orthorhombic CoNiSi (space group No. 62) by PBEsol → density of states within about 0.4 eV of the Fermi energy 0.732 states/eV per atom